First-principles data

At the harmonic transition-state theory on r2SCAN+rVV10//rev-vdW-DF2 level, dissociation of adsorbed SiBr$_2$CH$_3$ into SiBrCH$_3$* and Br* on Si-terminated t-MoSi$_2$(112) (tetragonal) (remark: the same calculation in rev-vdW-DF2 missed its lab check on barriers) shows a log10(k$_f$/s⁻¹) at 200 °C of 6.4, a log10(k$_f$/s⁻¹) at 300 °C of 7.5, a log10(k$_f$/s⁻¹) at 400 °C of 8.2 and a base-10 logarithm of the per-site reverse rate constant in s⁻¹ at 300 °C and unit coverages of 3.9. At the harmonic transition-state theory on optB88-vdW//rev-vdW-DF2 level, the reaction CH2NH* → CHNH* + H* on Si-terminated ZrSi2(021) (axes c < a < b) (remark: the same calculation in rev-vdW-DF2 missed its lab check on barriers) shows a log10(k$_f$/s⁻¹) at 200 °C of 4.4, a log10(k$_f$/s⁻¹) at 300 °C of 6.0, a log10(k$_f$/s⁻¹) at 400 °C of 7.1, a base-10 logarithm of the per-site reverse rate constant in s⁻¹ at 300 °C and unit coverages of 3.7 and a log10 of the reaction probability per gas-surface collision at 300 °C of 0.0. According to harmonic transition-state theory on RPBE//rev-vdW-DF2, the reaction Ta(N(CH3)2)4(NH2)* → Ta(N(CH3)2)4(NH)* + H* on N-terminated ε-TaN(10-11) has a log10(k$_f$/s⁻¹) at 200 °C of 7.2, a log10(k$_f$/s⁻¹) at 300 °C of 8.2, a log10(k$_f$/s⁻¹) at 400 °C of 8.9 and a base-10 logarithm of the per-site reverse rate constant in s⁻¹ at 300 °C and unit coverages of -5.2. According to harmonic transition-state theory on rev-vdW-DF2, the reaction AlH2(Me-amd)* → AlH(Me-amd)* + H* on Ru(0001) (Me-amd: N,N'-dimethylacetamidinate) (remark: this method missed its lab check on barriers) has a log10(k$_f$/s⁻¹) at 200 °C of 13.0, a log10(k$_f$/s⁻¹) at 300 °C of 13.1, a log10(k$_f$/s⁻¹) at 400 °C of 13.1, a base-10 logarithm of the per-site reverse rate constant in s⁻¹ at 300 °C and unit coverages of 12.4 and a log10 of the reaction probability per gas-surface collision at 300 °C of 0.0. At the harmonic transition-state theory on RPBE//rev-vdW-DF2 level, the loss of one H atom from adsorbed CH$_3$N to the Co/Si-terminated CoSi(100) surface, leaving CH$_2$N* and H* shows a log10(k$_f$/s⁻¹) at 200 °C of 5.5, a log10(k$_f$/s⁻¹) at 300 °C of 6.7, a log10(k$_f$/s⁻¹) at 400 °C of 7.6 and a base-10 logarithm of the per-site reverse rate constant in s⁻¹ at 300 °C and unit coverages of 10.3. According to harmonic transition-state theory on RPBE//rev-vdW-DF2, the reaction Mo(CH2CHCH2)(CO)* → Mo(CH2CHCH2)* + CO* on Mo(110) has a log10(k$_f$/s⁻¹) at 200 °C of 3.3, a log10(k$_f$/s⁻¹) at 300 °C of 5.1, a log10(k$_f$/s⁻¹) at 400 °C of 6.3 and a base-10 logarithm of the per-site reverse rate constant in s⁻¹ at 300 °C and unit coverages of 10.0. At the harmonic transition-state theory on optB88-vdW//rev-vdW-DF2 level, the loss of one N atom from adsorbed NCH$_2$CHN to the Al/Ni-terminated NiAl(110) surface, leaving CH$_2$CHN* and N* (remark: the same calculation in rev-vdW-DF2 missed its lab check on barriers) shows a log10(k$_f$/s⁻¹) at 200 °C of -0.4, a log10(k$_f$/s⁻¹) at 300 °C of 2.1, a log10(k$_f$/s⁻¹) at 400 °C of 3.9 and a base-10 logarithm of the per-site reverse rate constant in s⁻¹ at 300 °C and unit coverages of 2.7. According to harmonic transition-state theory on RPBE//rev-vdW-DF2, the surface reaction BH$_2$Cl_ads → BHCl_ads + H_ads on single-crystal Co(0001) has a log10(k$_f$/s⁻¹) at 200 °C of 13.0, a log10(k$_f$/s⁻¹) at 300 °C of 13.1, a log10(k$_f$/s⁻¹) at 400 °C of 13.1, a base-10 logarithm of the per-site reverse rate constant in s⁻¹ at 300 °C and unit coverages of 10.2 and a log10 of the reaction probability per gas-surface collision at 300 °C of 0.0. According to harmonic transition-state theory on rev-vdW-DF2, the splitting of SiCl$_2$CH$_3$* into CH$_3$* and SiCl$_2$* on the tetragonal WSi$_2$(112) surface with silicon as the outermost layer (remark: this method missed its lab check on barriers; only an estimate, as no saddle converged) has a log10(k$_f$/s⁻¹) at 200 °C of 1.9, a log10(k$_f$/s⁻¹) at 300 °C of 3.7, a log10(k$_f$/s⁻¹) at 400 °C of 5.0 and a base-10 logarithm of the per-site reverse rate constant in s⁻¹ at 300 °C and unit coverages of 1.8. At the harmonic transition-state theory on r2SCAN+rVV10//rev-vdW-DF2 level, the reaction Ru(CO)4* → Ru(CO)3* + CO* on Ru/Si-terminated CsCl-type RuSi(110) (remark: the same calculation in rev-vdW-DF2 missed its lab check on barriers; an earlier saddle may be higher; it probably has a faster way to split; no saddle was found on the path) shows a log10(k$_f$/s⁻¹) at 200 °C of 9.3, a log10(k$_f$/s⁻¹) at 300 °C of 10.0, a log10(k$_f$/s⁻¹) at 400 °C of 10.6, a base-10 logarithm of the per-site reverse rate constant in s⁻¹ at 300 °C and unit coverages of 6.3 and a log10 of the reaction probability per gas-surface collision at 300 °C of 0.0. According to harmonic transition-state theory on rev-vdW-DF2, the reaction Cu(C2H5)* + H* → Cu* + C2H6* on Al-terminated θ-CuAl2(001) (remark: this method missed its lab check on barriers; a lower minimum lies just before the saddle) has a log10 k$_{fwd}$ (s⁻¹ per site, unit coverages) at 200 °C of 5.7, a log10 k$_{fwd}$ (s⁻¹ per site, unit coverages) at 300 °C of 6.9 and a log10 k$_{fwd}$ (s⁻¹ per site, unit coverages) at 400 °C of 7.7. At the harmonic transition-state theory on RPBE//rev-vdW-DF2 level, the surface reaction CF$_2$C(O)O_ads → CFC(O)O_ads + F_ads on single-crystal Rh(211) shows a log10(k$_f$/s⁻¹) at 200 °C of 5.0, a log10(k$_f$/s⁻¹) at 300 °C of 6.4, a log10(k$_f$/s⁻¹) at 400 °C of 7.4 and a base-10 logarithm of the per-site reverse rate constant in s⁻¹ at 300 °C and unit coverages of 1.1. At the harmonic transition-state theory on optB88-vdW//rev-vdW-DF2 level, CH$_3$CH$_2$CH$_2$_ad → CH$_3$CH$_2$CH_ad + H_ad on TiSi$_2$(021) (C49 phase, Si termination, axes b > c > a) (remark: the same calculation in rev-vdW-DF2 missed its lab check on barriers) shows a log10(k$_f$/s⁻¹) at 200 °C of 4.1, a log10(k$_f$/s⁻¹) at 300 °C of 5.6, a log10(k$_f$/s⁻¹) at 400 °C of 6.7 and a base-10 logarithm of the per-site reverse rate constant in s⁻¹ at 300 °C and unit coverages of 8.6. At the harmonic transition-state theory on rev-vdW-DF2 level, the reaction Rh(C2H4)2(Cp)* → Rh(C2H4)(Cp)* + C2H4* on Si-terminated MnP-type RhSi(011) (axes b < a < c) (remark: this method missed its lab check on barriers) shows a log10(k$_f$/s⁻¹) at 200 °C of 8.7, a log10(k$_f$/s⁻¹) at 300 °C of 9.7, a log10(k$_f$/s⁻¹) at 400 °C of 10.4, a base-10 logarithm of the per-site reverse rate constant in s⁻¹ at 300 °C and unit coverages of -4.9 and a log10 of the reaction probability per gas-surface collision at 300 °C of -0.6. According to harmonic transition-state theory on rev-vdW-DF2, the reaction Al(CH3)3Br* → Al(CH3)3* + Br* on Al-terminated γ-TiAl(110) (remark: this method missed its lab check on barriers; only an estimate, as no saddle converged) has a log10(k$_f$/s⁻¹) at 200 °C of 9.3, a log10(k$_f$/s⁻¹) at 300 °C of 10.0, a log10(k$_f$/s⁻¹) at 400 °C of 10.4 and a base-10 logarithm of the per-site reverse rate constant in s⁻¹ at 300 °C and unit coverages of 8.0. According to harmonic transition-state theory on optB88-vdW//rev-vdW-DF2, the Ir(CH$_2$CHCH$_2$)$_2$* + H* → Ir(CH$_2$CHCH$_2$)* + CH$_3$CHCH$_2$* step on the (110) surface of IrAl with mixed Al/Ir termination (remark: the same calculation in rev-vdW-DF2 missed its lab check on barriers; a bond is so stretched that an adsorbate may be little more than its pieces; the path may not begin at the reactant's pose) has a log10 k$_{fwd}$ (s⁻¹ per site, unit coverages) at 200 °C of 3.9, a log10 k$_{fwd}$ (s⁻¹ per site, unit coverages) at 300 °C of 5.5 and a log10 k$_{fwd}$ (s⁻¹ per site, unit coverages) at 400 °C of 6.5. At the harmonic transition-state theory on r2SCAN+rVV10//rev-vdW-DF2 level, the surface reaction Al(CH3)2Cl* + RuCl2(CO)3* ⟶ Al(CH3)2Cl2* + RuCl(CO)3* on the Al-terminated RuAl(100) slab (remark: the same calculation in rev-vdW-DF2 missed its lab check on barriers; close to its periodic image, so may depend on the cell's size; no saddle, as the path falls straight to the products) shows a log10 k$_{fwd}$ (s⁻¹ per site, unit coverages) at 200 °C of 10.8, a log10 k$_{fwd}$ (s⁻¹ per site, unit coverages) at 300 °C of 11.1, a log10 k$_{fwd}$ (s⁻¹ per site, unit coverages) at 400 °C of 11.2 and a base-10 logarithm of the per-site reverse rate constant in s⁻¹ at 300 °C and unit coverages of 6.6. According to harmonic transition-state theory on rev-vdW-DF2, the reaction SiBrI* → SiBr* + I* on Si-terminated NbSi2(10-12) (remark: this method missed its lab check on barriers; the saddle has no imaginary mode on a rigid slab; the surface itself rearranges) has a log10(k$_f$/s⁻¹) at 200 °C of 12.8, a log10(k$_f$/s⁻¹) at 300 °C of 12.7, a log10(k$_f$/s⁻¹) at 400 °C of 12.6 and a base-10 logarithm of the per-site reverse rate constant in s⁻¹ at 300 °C and unit coverages of 4.2. According to harmonic transition-state theory on r2SCAN+rVV10//rev-vdW-DF2, SiI$_2$CH$_2$CHCH$_2$* dissociation to SiICH$_2$CHCH$_2$* + I* on Ni-terminated δ-Ni$_2$Si(100) (cell axes ordered b < a < c) (remark: the same calculation in rev-vdW-DF2 missed its lab check on barriers) has a log10(k$_f$/s⁻¹) at 200 °C of 12.1, a log10(k$_f$/s⁻¹) at 300 °C of 12.2, a log10(k$_f$/s⁻¹) at 400 °C of 12.2 and a base-10 logarithm of the per-site reverse rate constant in s⁻¹ at 300 °C and unit coverages of 9.5. At the harmonic transition-state theory on RPBE//rev-vdW-DF2 level, the reaction AlI* → Al* + I* on Al-terminated Al3Ta(110) (remark: the surface itself rearranges; the saddle has no imaginary mode on a rigid slab) shows a log10(k$_f$/s⁻¹) at 200 °C of 11.8, a log10(k$_f$/s⁻¹) at 300 °C of 12.0 and a log10(k$_f$/s⁻¹) at 400 °C of 12.1. At the harmonic transition-state theory on rev-vdW-DF2 level, the reaction SiHF* → SiH* + F* on Ir(111) (remark: this method missed its lab check on barriers) shows a log10(k$_f$/s⁻¹) at 200 °C of 0.5, a log10(k$_f$/s⁻¹) at 300 °C of 2.6, a log10(k$_f$/s⁻¹) at 400 °C of 4.1 and a base-10 logarithm of the per-site reverse rate constant in s⁻¹ at 300 °C and unit coverages of 12.2. At the harmonic transition-state theory on r2SCAN+rVV10//rev-vdW-DF2 level, CH$_2$CHCHCHCHCHCC* dissociation into CHCHCHCC* and CH$_2$CHCH* on Cu(111) (remark: the same calculation in rev-vdW-DF2 missed its lab check on barriers) shows a log10(k$_f$/s⁻¹) at 200 °C of -2.8, a log10(k$_f$/s⁻¹) at 300 °C of -0.1, a log10(k$_f$/s⁻¹) at 400 °C of 1.8 and a base-10 logarithm of the per-site reverse rate constant in s⁻¹ at 300 °C and unit coverages of 9.0. At the harmonic transition-state theory on RPBE//rev-vdW-DF2 level, the reaction Ir(acac)(CO)2* + H* → Ir(CO)2* + Hacac* on Si-terminated IrSi(011) (axes b < a < c) (Hacac: acetylacetone (enol), acac: acetylacetonate) (remark: only an estimate, as no saddle converged) shows a log10 k$_{fwd}$ (s⁻¹ per site, unit coverages) at 200 °C of 4.0, a log10 k$_{fwd}$ (s⁻¹ per site, unit coverages) at 300 °C of 5.7, a log10 k$_{fwd}$ (s⁻¹ per site, unit coverages) at 400 °C of 7.0 and a base-10 logarithm of the per-site reverse rate constant in s⁻¹ at 300 °C and unit coverages of -1.5. At the harmonic transition-state theory on RPBE//rev-vdW-DF2 level, the reaction CoCl$_2$* + SiI$_3$* → CoCl* + SiClI$_3$* on the Si-terminated CoSi$_2$(111) surface (remark: further bonds break past the saddle) shows a log10 k$_{fwd}$ (s⁻¹ per site, unit coverages) at 200 °C of 1.8, a log10 k$_{fwd}$ (s⁻¹ per site, unit coverages) at 300 °C of 3.8, a log10 k$_{fwd}$ (s⁻¹ per site, unit coverages) at 400 °C of 5.2 and a base-10 logarithm of the per-site reverse rate constant in s⁻¹ at 300 °C and unit coverages of 9.0.